| Compound | Space group | System | Method | Result |
|---|---|---|---|---|
| Ni2B | Pnma | neutral O interstitial, 24-atom cell | MS1 | density of states within about 0.4 eV of the Fermi level 0.474 states/eV per atom |
| Ge2MnSe4 | R-3m | - | rVV10 | density of states within about 0.4 eV of the Fermi level 0.486 states/eV per atom; largest spin moment on one atom 3.098 μB |
| orthorhombic CrMo3C2 | No. 42 | - | DFT (PBEsol) | density of states within about 0.4 eV of the Fermi level 0.721 states/eV per atom; energy of mixing from Cr2C and Mo2C in the I4/mcm structure 49.94 meV/atom |
| tetragonal W2Rh9Zn | No. 123 | Li_Zn, 1 out of 4 | DFT (PBEsol) | density of states within about 0.4 eV of the Fermi level 0.770 states/eV per atom |
| tetragonal CaLa2In9 | No. 123 | neutral Va_La, 24-atom host supercell | MS0 | density of states within about 0.4 eV of the Fermi level 0.518 states/eV per atom |
| tetragonal V2Ir9Cu | No. 123 | - | r2SCAN-L | density of states within about 0.4 eV of the Fermi level 0.798 states/eV per atom |
| Nb2CrFe3 | P63/mmc | - | DFT (PBEsol) | density of states within about 0.4 eV of the Fermi level 1.351 states/eV per atom; spin polarisation near the Fermi level -11.21 %; largest spin moment on one atom 0.706 μB |
| HfZr4C5 | C2/m | Ta substituting for Zr (site 1 of 2), 1 in 12 | r2SCAN+SOC | density of states within about 0.4 eV of the Fermi level 0.144 states/eV per atom |
| L12 CrNi3 | Pm-3m | - | DFT (PBEsol) | density of states within about 0.4 eV of the Fermi level 1.199 states/eV per atom; spin polarisation near the Fermi level 65.96 %; largest spin moment on one atom 2.008 μB |
| NbSe2 | P63/mmc | - | vdW-DF3-opt1 | density of states within about 0.4 eV of the Fermi level 0.611 states/eV per atom |
| tetragonal Mg4YPt5 | No. 123 | neutral Va_Pt (site 1 of 3), 40-atom host supercell | DFT-LDA | density of states within about 0.4 eV of the Fermi level 0.329 states/eV per atom |
| cubic Hf6PtBi | No. 200 | neutral Va_Bi, 32-atom host supercell | hybrid DFT (HSE06) | density of states within about 0.4 eV of the Fermi level 0.661 states/eV per atom |